Simulation summary

| compound | symmetry | case | functional | remark | result |
|---|---|---|---|---|---|
| Ca8AlCr7F40 | P-1 | - | r2SCAN+U | the magnetic order is undecided | largest atomic magnetic moment 2.38 Bohr magnetons; magnetization 0.04 T; FM stabilisation energy against the most favourable competing order -2 meV per magnetic atom |
| Ga2GeTe | I-42d, no. 122 | neutral V_Te defect | r2SCAN+rVV10 | - | vacancy-induced Δμ_tot 0.00 Bohr magnetons |